Within DD-PBE0 on HSE06 geometries, a defect pair of a F-on-O substitution and an Y-on-Hf substitution in hafnon (HfSiO4) (charge +1, spin 1/2, about Cs symmetry, nucleus: Si with 4 O at 1.60 to 1.69 Å, 1.69 Å from the atom with the most spin) (remark: the isotropic part lacks core polarization) is found to have a Si-29 contact hyperfine constant of 28.3 MHz and an A_dip(²⁹Si) (A∥ = A_iso + 2A_dip) of 1.08 MHz.